Simulation summary

| Compound | Case | Theory | Remark | Trap level Et(0/-1) measured from EV of the WS2 monolayer [eV] |
|---|---|---|---|---|
| V_S–2H complex near the a-HfO2/monolayer WS2 interface | 1.5 Å into the monolayer WS2 from interface 1 | r2SCAN+rVV10 | one site in one model; its depth differs with its charge; the same calculation in HSE06 missed its lab check | 1.68 |